First-principles data

PBEsol on r²SCAN+rVV10 geometries gives a vacuum-separated HfO₂ (011) slab containing 8 cation planes and constructed from the non-centrosymmetric orthorhombic structure (space group Pca2_1) (bare surfaces, in-plane lattice vectors optimized, as-cleaved areas, polar c-axis, faces assigned from the as-cleaved polarization) (remark: not checked against measurements; the film left that phase as it relaxed, and what it became depends on the search) a surface excess energy per unit area relative to the parent crystal, averaged over both sides of 1.003 J/m^2, an energy above the bulk monoclinic (P21/c) polymorph of 350.5 meV per cation and a vacuum level of the positively polarized surface relative to the negatively polarized surface of 0.00 eV.
r2SCAN meta-GGA predicts that an O atom (bonded to 3 In and 1 Zn; 3.09 Å from the defect) at an O vacancy (charge +2; the missing O was bonded to 3 In and 1 Zn; nearest metals In at 2.4 Å, In at 2.6 Å, Zn at 2.6 Å, In at 2.7 Å and In at 3.3 Å) in amorphous In-Ga-Zn oxide (In:Ga:Zn = 4:1:1) (remark: such values missed their lab check; a learned potential made the glass) has a nuclear quadrupole coupling constant C_Q of ¹⁷O of 4.22 MHz and an EFG asymmetry parameter η of 0.68.
r2SCAN meta-GGA predicts that layered hexagonal (held flat) GaN with In on 33.3% of the cation sites (clamped to the wurtzite phase's (0001) plane at -1% biaxial strain, one quasi-random Ga32In16N48 cell) (remark: the same calculation in HSE06 missed its lab check) has a calculated bandgap (counting any defect levels) of 1.6 eV.
HSE06 on HSE06+D3(BJ) geometries gives a Se atom (bonded to 3 W at 2.52 Å; 1.6 Å into the monolayer WSe2 from the interface) in a stack of h-BN on monolayer WSe2 (remark: one small model of the interface) a ground-state intrinsic atomic orbital charge q_IAO of Se of -0.15 e.
CCSD(T)//PBE0-D3(BJ) gives the gas-phase reaction BH2N(C(CH3)(NCH3))(CH3) → BH2N(C(CH3)(N))(CH3) + CH3 (remark: not checked against measurements) a reaction enthalpy ΔrH at T = 298 K of 306.1 kJ/mol.
r2SCAN meta-GGA predicts that 4H-SiC (space group P6₃mc) with 1.56% of the Si atoms replaced by Bi (7.6×10²⁰ cm⁻³) (periodic array of neutral dopants, site beside 4 C (quasi-cubic), at the undoped r2SCAN lattice, site symmetry 3m) (remark: not checked against measurements; another form is close in energy, and other methods may prefer it) has an interatomic distance from Bi averaged over its first nearest neighbors (1NN) of 2.188 angstrom, a distance from Bi to its closest neighboring atom of 2.184 angstrom, a maximum Bi–ligand bond length of 2.199 angstrom, a Bi offset from the regular lattice position of 0.03 angstrom, an average first-shell distance around the replaced atom in the undoped lattice of 1.885 angstrom and a ⟨Δa/a⟩ expected on full cell relaxation of 0.371 %.
transition-state theory on RPBE//r²SCAN+rVV10 gives the reaction C2H4(g) → C2H4* (addition to dangling bonds; one C atom bonds to the bare site) at a bare C atom on otherwise H-covered 4H-SiC(000-1) (a neighbouring C bears H, 0.98 nm² cell) (remark: r2SCAN+rVV10 missed its lab check on barriers) a decadic logarithm of the rate per available site in 1/s, from the gas phase over the barrier, at 1 Torr and 1100 °C of 0.8, a decadic logarithm of the rate per available site in 1/s, from the gas phase over the barrier, at 1 Torr and 1350 °C of 1.2 and a decadic logarithm of the rate per available site in 1/s, from the gas phase over the barrier, at 1 Torr and 1600 °C of 1.5.
transition-state theory on rev-vdW-DF2//r²SCAN+rVV10 gives bis(ethylcyclopentadienyl)ruthenium adsorbed on a full inhibitor layer of butanal (bound by butanal + H* → C4H9O*; 3.0 per nm²) on hydroxylated monoclinic ZrO2(-111), with 4.5 bridging OH per nm² (1.33 nm² cell, gas at 10 Pa) (remark: not checked against measurements; with estimated vibrations) a log10(θ) at adsorption-desorption equilibrium for the intact molecule, 250 °C, reactions ignored of -9.9.
r²SCAN+rVV10//rev-vdW-DF2 predicts that the surface reaction TaNBr₂(ads) + H(ads) → TaNBr(ads) + HBr(ads) on N-terminated ε-TaN(101̄1) (remark: the same calculation in rev-vdW-DF2 missed its lab check; only an estimate, as no saddle converged; the top lies below the separated reactants or products) has an activation barrier from reactants adsorbed at infinite separation of 2.47 eV.
r²SCAN+rVV10 gives one Ne atom in amorphous SiO2 with one OH group to six Si (modelled as Si36O75H6) (at one cell's lowest site, centred 2.92 Å from the nearest atom of the undisturbed glass, closest contact Ne to O 2.94 Å, at rest) (remark: the glass is a bond-switching model) a highest harmonic normal-mode frequency of the gas species with the glass network fixed of 90 cm-1, an ω_harm of the guest (2nd highest mode, fixed host) of 60 cm-1 and a 3rd highest harmonic frequency from the guest-only partial Hessian of 50 cm-1.
HISS gives Ga on Si's site next to interstitial H in alpha-quartz SiO2 (space group P3221) (net spin 1 μB at charge +1 and 0 μB at charge 0) a mass-weighted displacement ΔQ between charge states +1 and 0 of 2.45 amu^½ Å and a maximum atomic displacement between charge states +1 and 0 of 0.21 angstrom.
r²SCAN+rVV10 predicts that PH₃ on β-Si₃N₄(0001) with surface coverages of 6.0 OH/nm² and 6.0 NH/nm² (adsorbed as the whole molecule, 0.67 per square nanometre) (remark: the surface is metastable, as it has a lower form) has a substrate deformation energy E_def,sub of 0.02 eV, an adsorbate distortion energy of 0.01 eV, an interaction energy between the deformed adsorbate and the deformed surface of -0.36 eV, a nonlocal correlation contribution to the adsorption energy (dispersion) of -0.16 eV, a change in zero-point energy upon adsorption of 0.05 eV and an ω_max of the adsorbate (harmonic) of 2418 cm-1.
Measurements on NiSi (Pnma) find a work function of 4.7 eV. optB88-vdW//rev-vdW-DF2 predicts that a (011) slab of nickel monosilicide (space group Pnma) (outer planes as cut: Ni2/Ni2/Si2/Si2 at depths of 0.0/0.4/1.1/2.1 Å, axes: 5.2 × 3.4 × 5.6 Å) (remark: not checked against measurements) has a work function Φ of 4.8 eV.
r2SCAN meta-GGA gives In-doped wurtzite AlN with In on 33.3% of cation sites ((0001)-oriented film at -1% biaxial strain, single Al₃₂In₁₆N₄₈ special quasirandom structure, lowest unconstrained polarization-switching path found for 48 formula units) (remark: not checked against measurements) a polarization reversal barrier of 90.8 meV per formula unit.
rev-vdW-DF2 gives the band of the antisymmetric P-H stretch of PH2 bonded to P (one mode per cell) at the reacting site after the step PH3(g) + H* → PH2* + H2(g) (at a surface P atom; with one H on each dimer) on H-covered In0.5Ga0.5P(001)-2×2 (cell covering 1.3 square nanometres) (remark: not checked against measurements; the product may have lower forms) an absolute IR intensity A per cell (E-field perpendicular to the surface) of 0.8 km/mol.
TASK gives a Ge dangling bond backed by two Si and one Ge near the interface of SiO₂ on relaxed Si₀.₂₅Ge₀.₇₅(001) (in the Si₀.₂₅Ge₀.₇₅, 1.4 Å away from interface 1) (remark: one site in one model; shallow levels aren't counted) a most stable defect charge state with the Fermi energy at the valence-band maximum of Si₀.₂₅Ge₀.₇₅ of 0.00 e and a favored charge state under n-type-limit conditions, EF = EC of Si₀.₂₅Ge₀.₇₅ of -1 e.
rev-vdW-DF2//r²SCAN+rVV10 gives the reaction MoO2Cl2 → MoO2Cl* + Cl* at a full inhibitor layer of HCOOH (bound by HCOOH → CHO2* + ½ H2; 5.6 per nm²), less one molecule per cell, on bare TiN(100) (1.78 nm² cell) (remark: not checked against measurements; from a constrained structure, not a true saddle) a transition-state energy referenced to the reactants at infinite separation of -1.66 eV, a barrier height measured from the adsorbed state of -0.07 eV and a shift of the transition-state energy by the inhibitor, inhibited less uninhibited surface, each at its best site of 1.59 eV.
r²SCAN+rVV10 gives wurtzite Al0.67Sc0.33N with Ga on 33.3% of the cation sites (stress-free, one quasi-random Sc16Al16Ga16N48 cell) a static dielectric constant perpendicular to c at fixed strain of 10.03 and a clamped static relative permittivity along the c axis of 12.94.
RPBE predicts that a single Mo adatom on Cu(100) with Zn in a quarter of its top layer (remark: the same calculation in r2SCAN+rVV10 missed its lab check on metal adatoms; the added element's arrangement is assumed) has an E_ads (vs. isolated atom, negative = bound) of -2.092 eV.
r²SCAN+rVV10 gives a lone iridium (Ir) atom on free-standing pristine graphene, lattice stretched 2% in both in-plane directions (where the atom settles on the sheet) a q_Bader(Ir) of 0.12 e, a Hirshfeld-partitioned spin magnetization on Ir of 1.02 μ_B, a total spin magnetic moment of 1 μ_B and a nearest-neighbour Ir–C distance of 2.06 angstrom.
GGA-PBEsol gives polar orthorhombic (Pca21) HfO₂ with Ti on 6.25% of the cation sites ((111) film, +1% biaxial strain, Hf₃₀Ti₂O₆₄ SQS cell, homogeneous polarization switching via Pbcm with O crossing the cation planes) (remark: not checked against measurements) a polarization reversal barrier of 164.5 meV per formula unit, a ΔE(reversed − initial), same dopant site occupancy of 1.7 meV per formula unit and a half the switched polarization along c of 70.4 μC/cm2.
ωB97X-D3(BJ) predicts that gaseous Si(nPr)Cl2⁺ (singlet, cation of: dichloro(propyl)silicon) has a Si Hirshfeld charge of 0.57 e, a Hirshfeld charge on the propyl ligand of 0.29 e and a Hirshfeld charge on each Cl atom of 0.07 e.
TASK predicts that H_i near the a-HfO₂/a-InGaZnO₄ interface (host a-InGaZnO₄, depth from interface 1: 1.9 Å, bonded neighbors: 1 O at q = +1, 1 O at q = -1) (remark: one site in one model; the H stays a proton, with its electrons on the stack's own atoms; a charge may be bound only by the small cell; its depth differs with its charge; the same calculation in HSE06 missed its lab check) has an effective correlation energy U_eff at charge state 0 of -0.57 eV.
ωB97X-D3(BJ) predicts that the gas-phase oxidative addition Ru(cod)(CO)2 + NH3 → RuH(NH2)(cod)(CO)2 (cod: 1,5-cyclooctadiene) has a r(N···H) in the product (cleaved bond) of 2.50 angstrom, a product Mayer bond order for the broken nitrogen–hydrogen bond of 0.00, a new Ru–N bond length in the product of 2.09 angstrom, a Ru-N Mayer BO (bond formed, product) of 0.91, a new Ru–H bond length in the product of 1.62 angstrom and a Ru-H Mayer BO (bond formed, product) of 0.78.